Simulation summary

| formula | space group | system | method | remark | result |
|---|---|---|---|---|---|
| NaLiMnBr4 | I-4 | - | DFT (r2SCAN) | - | magnetic moment 0.71 μB/atom |
| monoclinic Sn4Rh5CoSc4 | Pm | - | DFT-PBEsol | - | formation energy -0.85 eV/atom |
| PtMn | P4/mmm | Cr substituting for Pt, 1 in 16 | hybrid DFT (HSE06) | doubtful: it includes the strain energy of another functional's geometry | substitution energy 2.17 eV |
| tetragonal RhBaB | P4/nmm | (101) surface plane, 10.8 Å slab | hybrid DFT (HSE06) | doubtful | density of states within about 0.2 eV of the Fermi level 0.490 states/eV per atom |